With r2SCAN, we obtain for Sb substituting for Mg in Ca2MgS3 in P-3m1 (1 in 4) a substitutional energy of 4.81 eV.
Calculations on Ti_V in rutile vanadium dioxide in P4_2/mnm (substituted fraction x = 1/8) with HSE06 (remark: doubtful: the cells may be in different spin or electronic states, so their differences needn't come from the stated change) yield a substitutional energy of -2.46 eV.
With HSE06, we obtain for Cu_Co in tetragonal HfCoSi in P4/nmm (substituted fraction x = 1/8) (remark: doubtful: it includes the strain energy of another functional's geometry) a substitutional energy of 0.73 eV.
With r2SCAN, we obtain for Ta substituting for Al in Pt2CuAl in P4/mmm (1 in 8) a substitutional energy of 0.91 eV.
Calculations on Sc_Ca (site 3 of 3) in trigonal SrCa3Cu4 in P3m1 (substituted fraction x = 1/12) with r2SCAN yield a substitutional energy of 0.41 eV.
Calculations on Mn_Ta (site 2 of 3) in tetragonal Ta5Rh in P4/mmm (substituted fraction x = 1/20) with MACE-MPA-0 (machine-learned potential) yield a substitutional energy of 0.58 eV.
With r2SCAN+D3(BJ)-ATM+SOC, we obtain for Na_Bi (6-fold site) in laitakarite (Bi4Se3) (substituted fraction x = 1/16) a substitutional energy of -1.70 eV.
With HSE06, we obtain for Ge substituting for Al (8-fold site) in Ca3Ag2Al9 in C2/m (1 in 18) a substitutional energy of 0.31 eV.
With MACE-MPA-0+D3(BJ) (machine-learned potential), we obtain for Hg_Ga in hexagonal CaGa2As2 in P6_3/mmc (substituted fraction x = 1/28) a substitutional energy of 1.07 eV.
With r2SCAN, we obtain for In_Pd (next to 8 Zr) in tetragonal HfZr3Pd2 in P4mm (substituted fraction x = 1/8) a substitutional energy of 1.04 eV.
Calculations on Sb_Si (site 3 of 5) in orthorhombic VCoNi3Si7 in Amm2 (substituted fraction x = 1/14) with BLYP (remark: doubtful: it includes the strain energy of another functional's geometry) yield a substitutional energy of 1.55 eV.
Calculations on Sb_Si (site 3 of 10) in monoclinic Si5C in Cm (substituted fraction x = 1/30) with N12 yield a substitutional energy of 1.59 eV.
Calculations on Na_Mg (site 3 of 3) in monoclinic Mg5P8 in C2/m (substituted fraction x = 1/20) with HSE06 (remark: doubtful: it includes the strain energy of another functional's geometry) yield a substitutional energy of 1.62 eV.
With rMS-RPBEl, we obtain for Sn_In (site 1 of 4) in rhombohedral In4Al3PAs6 in R3m (substituted fraction x = 1/12) (remark: doubtful: it includes the strain energy of another functional's geometry) a substitutional energy of 0.98 eV.
With WC, we obtain for Pb_Na in tetragonal RbNaS in P4/nmm (substituted fraction x = 1/8) (remark: doubtful: it includes the strain energy of another functional's geometry) a substitutional energy of 2.86 eV.
Calculations on Cd_In in TlSe-type InGaTe2 in I4/mcm (substituted fraction x = 1/8) with r2SCAN yield a substitutional energy of 0.65 eV.